Computed values

## clean W(110), surface W atom (bonded to H and 10 W, and to C of the adsorbate; level with the adsorbate-free surface's top heavy atom) beside reacted Ta(NMe2)5 (split into C8H24N4Ta (on W) and C2H6N (on W)), coverage 0.88 per nm²
PBEsol ΔSCF on r²SCAN+rVV10 geometries results
remark: its lab check passed, but had no case like this; other products may be lower
W 4f7/2 BE (vs. E_F, one-point calibration to experiment): 31.19 eV
W 4f7/2 BE shift from the substrate signal: -0.20 eV